First-principles data

Calculations on Rb2Mg2BiAs (Imma) with HSE06 yield a ρ of 4.250 g/cm3, a ⟨d_NN⟩ of 3.076 angstrom, a cell parameter a of 6.763 angstrom, a cell parameter along the b axis of 6.821 angstrom, a c-axis length of 17.05 angstrom and a mean nearest-neighbour (NN) distance of arsenic for a coordination number of 4 of 2.731 angstrom.
With PBEsol, we obtain for the hafnium tantalum chromium nitride HfTaCrN3 (C2/m) a ρ of 12.25 g/cm3, a ⟨d_NN⟩ of 2.118 angstrom, a cell parameter a of 5.347 angstrom, a cell parameter along the b axis of 9.141 angstrom, a c-axis length of 5.326 angstrom and a β (conventional cell) of 109.2 °.
Calculations on the Cu-In-Bi compound Cu4In3Bi (Pmm2) with r2SCAN yield a ρ of 8.754 g/cm3, a ⟨d_NN⟩ of 2.598 angstrom, a cell parameter a of 4.157 angstrom, a cell parameter along the b axis of 5.019 angstrom, a c-axis length of 7.342 angstrom and a mean nearest-neighbour (NN) distance of indium for a coordination number of 6 of 2.722 angstrom.
Calculations on the zirconium titanium molybdenum carbide Zr2Ti2MoC4 (Cm) with r2SCAN yield a ρ of 6.206 g/cm3, a ⟨d_NN⟩ of 2.122 angstrom, a cell parameter a of 9.924 angstrom, a cell parameter along the b axis of 4.585 angstrom, a c-axis length of 7.007 angstrom and a β (conventional cell) of 134.9 °.
Calculations on SnPb5SeTe2S3 (Pm) with HSE06 yield a ρ of 7.108 g/cm3, a ⟨d_NN⟩ of 2.863 angstrom, a cell parameter a of 7.905 angstrom, a cell parameter along the b axis of 4.333 angstrom, a c-axis length of 10.82 angstrom and a β (conventional cell) of 91.71 °.
Calculations on PdSeS (P3m1) with r2SCAN+D3(BJ) yield a ρ of 6.544 g/cm3, a ⟨d_NN⟩ of 2.449 angstrom, a mean nearest-neighbour (NN) distance of selenium for a coordination number of 3 of 2.492 angstrom and a mean nearest-neighbour (NN) distance of sulfur for a coordination number of 3 of 2.427 angstrom.
With r2SCAN, we obtain for TaV3Pt12 (Fmm2) a ρ of 18.61 g/cm3, a ⟨d_NN⟩ of 2.716 angstrom, a cell parameter a of 8.986 angstrom, a cell parameter along the b axis of 11.03 angstrom, a c-axis length of 9.634 angstrom and a mean nearest-neighbour (NN) distance of vanadium for a coordination number of 12 of 2.753 angstrom.
Calculations on the copper silver antimonide Cu3AgSb4 (Cm) with PBEsol yield a ρ of 8.474 g/cm3, a ⟨d_NN⟩ of 2.636 angstrom, a cell parameter a of 7.774 angstrom, a cell parameter along the b axis of 7.996 angstrom, a c-axis length of 5.344 angstrom and a β (conventional cell) of 112.0 °.